DFT results

## zincblende ZnS(110) surface with one H2S adsorbed per surface Zn atom and 1/3 of the molecules dissociated to SH + H, band of the S-H stretch of weakly hydrogen-bonded SH bonded to Si and Zn (one mode per cell) at the reacting site after the step S-H* + SiMe3(NMe2) → S-SiMe3* + HNMe2, cell area 1.2 nm²
r2SCAN+rVV10 results
remark: the product may have lower forms; rough for a hydrogen-bonded group
anharmonic wavenumber (Morse estimate): 2492 cm-1

## hydroxylated alpha-Al2O3 (0001) carrying 15.3 × 10¹⁴ bridging OH/cm², band of the O-H stretch of hydrogen-bonded OH bonded to two Al (2 modes per cell) at the reacting site before the step O-H* + RuCp2 → O-Ru(C5H5)* + CpH, cell area 1.4 nm²
r2SCAN+rVV10 results
remark: such values missed their lab check in r2SCAN+rVV10; rough for a hydrogen-bonded group
anharmonic wavenumber (Morse estimate): 3374 cm-1

## α-cristobalite SiO2(101) with 4.9 single silanols per nm², band of the O-H stretch of weakly hydrogen-bonded OH bonded to Si (one mode per cell) at the reacting site after the step O-SiMe3* + Sn(NMe2)4 → O-Sn(NMe2)3* + SiMe3(NMe2) (earlier: SiMe3(NMe2) binds at O-H and loses NMe2 as HNMe2), 1.6 nm² cell
r2SCAN+rVV10 results
remark: such values missed their lab check in r2SCAN+rVV10; the product may have lower forms; rough for a hydrogen-bonded group
anharmonic wavenumber (Morse estimate): 3504 cm-1

## β-Si3N4(0001) with NH2 and NH coverages of 6.0 and 6.0 nm⁻², band of the N-H stretch of hydrogen-bonded NH2 bonded to Hf and Si (one mode per cell) at the reacting site after the step N-H* + HfCl4 → N-HfCl3* + HCl, cell area 1.5 nm²
r2SCAN+rVV10 results
remark: such values missed their lab check in r2SCAN+rVV10; the product may have lower forms; rough for a hydrogen-bonded group
anharmonic wavenumber (Morse estimate): 3144 cm-1

## a-InGaZnO4 (6.9 OH/nm²), band of the O-H stretch of hydrogen-bonded OH bonded to Ga and In (one mode per cell) at the reacting site after the step O-H* + O-MoO2Cl* → (O)2MoO2* + HCl (earlier: MoO2Cl2 binds at O-H and loses Cl as HCl), cell area 1.2 nm²
r2SCAN+rVV10 results
remark: such values missed their lab check in r2SCAN+rVV10; one small patch, and a learned potential made the glass; the product may have lower forms; rough for a hydrogen-bonded group
anharmonic wavenumber (Morse estimate): 3246 cm-1

## 4H-SiC(0001), with one OH on each top Si atom, band of the O-H stretch of weakly hydrogen-bonded OH bonded to Mo and Si (2 modes per cell) at the reacting site after the step O-H* + MoO2Cl2 → O-MoO2Cl* + HCl, 1.0 nm² cell
r2SCAN+rVV10 results
remark: an idealized termination; the product may have lower forms; rough for a hydrogen-bonded group
anharmonic wavenumber (Morse estimate): 3391 cm-1

## OH/H-terminated AlN(10-10) (one OH on each surface Al, one H on each surface N), band of the N-H stretch of weakly hydrogen-bonded NH bonded to three Al (the higher in wavenumber of 2 such; one mode per cell) at the reacting site after the step O-H* + MoO2Cl2 → O-MoO2Cl* + HCl, cell area 0.9 nm²
r2SCAN+rVV10 results
remark: the product may have lower forms; rough for a hydrogen-bonded group
anharmonic wavenumber (Morse estimate): 3223 cm-1